{"compound": "Ni₄Cu₃Ge", "space_group": "Pmma", "method": "r2SCAN", "small-sphere absorption in water over the 400–700 nm range [μm²/μm³]": 20, "small-sphere absorption in water over the 700–1350 nm range [μm²/μm³]": 4.4}
{"compound": "ordered Mg₂PtIn₀.₅Ga₀.₅", "space_group": "P-6m2", "method": "r2SCAN", "small-sphere absorption in water over the 400–700 nm range [μm²/μm³]": 20, "small-sphere absorption in water over the 700–1350 nm range [μm²/μm³]": 6.4}
{"compound": "Ca2Ir2InGa3", "space_group": "Cm", "method": "r2SCAN", "small-sphere absorption in water over the 400–700 nm range [μm²/μm³]": 21, "small-sphere absorption in water over the 700–1350 nm range [μm²/μm³]": 5.9}
{"compound": "La2Cu4Sn3Ge", "space_group": "P-4m2", "method": "r2SCAN", "small-sphere absorption in water over the 400–700 nm range [μm²/μm³]": 16, "small-sphere absorption in water over the 700–1350 nm range [μm²/μm³]": 7.0}
{"compound": "Zr₂Pd₉Ga", "space_group": "P4/mmm", "method": "r2SCAN", "small-sphere absorption in water over the 400–700 nm range [μm²/μm³]": 9.3, "small-sphere absorption in water over the 700–1350 nm range [μm²/μm³]": 2.3}
{"compound": "ScZr₈", "space_group": "I4/mmm", "method": "r2SCAN", "small-sphere absorption in water over the 400–700 nm range [μm²/μm³]": 16, "small-sphere absorption in water over the 700–1350 nm range [μm²/μm³]": 4.9}
{"compound": "Ag₂InGa₂", "space_group": "P6₃/mmc", "method": "r2SCAN", "small-sphere absorption in water over the 400–700 nm range [μm²/μm³]": 7.6, "small-sphere absorption in water over the 700–1350 nm range [μm²/μm³]": 2.8}
{"compound": "La2AuAl", "space_group": "P4/mmm", "method": "r2SCAN", "small-sphere absorption in water over the 400–700 nm range [μm²/μm³]": 20, "small-sphere absorption in water over the 700–1350 nm range [μm²/μm³]": 4.2}
{"compound": "Pt7Ag", "space_group": "Fm-3m", "method": "r2SCAN", "small-sphere absorption in water over the 400–700 nm range [μm²/μm³]": 13, "small-sphere absorption in water over the 700–1350 nm range [μm²/μm³]": 2.0}
{"compound": "AuZr₄N₃", "space_group": "P6₃/mmc", "method": "r2SCAN", "small-sphere absorption in water over the 400–700 nm range [μm²/μm³]": 29, "small-sphere absorption in water over the 700–1350 nm range [μm²/μm³]": 3.8}
{"compound": "Sr2PdCu4Si3", "space_group": "P-4m2", "method": "r2SCAN", "small-sphere absorption in water over the 400–700 nm range [μm²/μm³]": 27, "small-sphere absorption in water over the 700–1350 nm range [μm²/μm³]": 6.7}
{"compound": "Sr₂NiIr₃Sn₄", "space_group": "P-4m2", "method": "r2SCAN", "small-sphere absorption in water over the 400–700 nm range [μm²/μm³]": 27, "small-sphere absorption in water over the 700–1350 nm range [μm²/μm³]": 5.8}
{"compound": "LaScAu₂", "space_group": "P4/mmm", "method": "r2SCAN", "small-sphere absorption in water over the 400–700 nm range [μm²/μm³]": 24, "small-sphere absorption in water over the 700–1350 nm range [μm²/μm³]": 6.9}
{"compound": "BaPt₂As₂", "space_group": "P2₁/m", "method": "r2SCAN", "small-sphere absorption in water over the 400–700 nm range [μm²/μm³]": 21, "small-sphere absorption in water over the 700–1350 nm range [μm²/μm³]": 7.7}
{"compound": "La3Cu2Zn2As4", "space_group": "P-3m1", "method": "r2SCAN", "small-sphere absorption in water over the 400–700 nm range [μm²/μm³]": 12, "small-sphere absorption in water over the 700–1350 nm range [μm²/μm³]": 4.6}
{"compound": "ZrCuSn2", "space_group": "P4/nmm", "method": "r2SCAN", "small-sphere absorption in water over the 400–700 nm range [μm²/μm³]": 11, "small-sphere absorption in water over the 700–1350 nm range [μm²/μm³]": 5.0}